Q: What does rev-vdW-DF2 give for an ordered monolayer of the thiol C2H6S (R-SH → RS* + H*, R = ethyl, H* on a surface anion) on bare monoclinic WO$_3$(001) substrate (1.84 molecules per nm², 1 per cell) (remark: this kind of calculation missed its lab check; such changes were mostly too negative; protons moved, so the layer isn't quite the equation's product)?
A: The work function shift ΔΦ on coating (vacuum-level step, excluding band bending) is -1.32 eV.

Task: estimate the optB88-vdW on rev-vdW-DF2 geometries result for an ordered monolayer of the thiol C12H26S (R-SH → RS* + H*, R = dodecyl, H* on a surface anion) on bare rutile TiO2(110) (5.23 molecules per nm², 2 per cell) (remark: this kind of calculation missed its lab check; sensitive to the slab's thickness; such changes were mostly too negative; not every molecule is bonded to the surface; protons moved, so the layer isn't quite the equation's product).
Answer: work function shift ΔΦ on coating (vacuum-level step, excluding band bending) -0.90 eV

Task: estimate the r2SCAN+rVV10 on rev-vdW-DF2 geometries result for an ordered monolayer of the phosphonic acid C10H6F17O3P (R-PO(OH)2 → RPO3H* + H*, R = 1H,1H,2H,2H-perfluorodecyl, H* on a surface anion) on bare α-Al2O3(0001) (2.56 molecules per nm², 1 per cell) (remark: this kind of calculation missed its lab check; such changes were mostly too negative; protons moved, so the layer isn't quite the equation's product; includes a rearrangement of the surface).
Answer: work function shift ΔΦ on coating (vacuum-level step, excluding band bending) 1.48 eV

Task: estimate the BEEF-vdW on rev-vdW-DF2 geometries result for an ordered monolayer of the sulfonic acid C8H18O3S (R-SO3H → RSO3* + H*, R = octyl, H* on a surface anion) on bare monoclinic HfO$_2$($\bar{1}$11) substrate (4.58 molecules per nm², 2 per cell) (remark: this kind of calculation missed its lab check; such changes were mostly too negative).
Answer: work function shift ΔΦ on coating (vacuum-level step, excluding band bending) -0.55 eV

Q: What does rev-vdW-DF2 give for an ordered monolayer of the phosphonic acid C11H25O3P (R-PO(OH)2 → RPO3H* + ½ H2, R = undecyl) on clean Mo(110) single-crystal surface (4.09 molecules per nm², 2 per cell) (remark: this kind of calculation missed its lab check; such changes were mostly too negative)?
A: The work function shift relative to the uncoated surface is -2.36 eV.

Task: estimate the BEEF-vdW on rev-vdW-DF2 geometries result for an ordered monolayer of the carboxylic acid C7H5F9O2 (R-COOH → RCOO* + H*, R = 1H,1H,2H,2H-perfluorohexyl, H* on a surface anion) on bare Cu2O(111) (3.23 molecules per nm², 1 per cell) (remark: this kind of calculation missed its lab check; such changes were mostly too negative; a non-stoichiometric surface may be more stable; protons moved, so the layer isn't quite the equation's product; includes a rearrangement of the surface).
Answer: work function shift ΔΦ on coating (vacuum-level step, excluding band bending) 0.35 eV

Q: What does BEEF-vdW on rev-vdW-DF2 geometries give for an ordered monolayer of the phosphonic acid C18H39O3P (R-PO(OH)2 → RPO3H* + H*, R = octadecyl, H* on a surface anion) on bare wurtzite ZnO(10-10) (2.98 molecules per nm², 1 per cell) (remark: this kind of calculation missed its lab check; such changes were mostly too negative)?
A: The work function shift ΔΦ on coating (vacuum-level step, excluding band bending) is -0.45 eV.

Q: What does rev-vdW-DF2 give for an ordered monolayer of the thiol C4H10S (R-SH → RS* + ½ H2, R = butyl) on clean W(110) single-crystal surface (4.04 molecules per nm², 2 per cell) (remark: this kind of calculation missed its lab check; such changes were mostly too negative)?
A: The work function shift relative to the uncoated surface is -2.17 eV.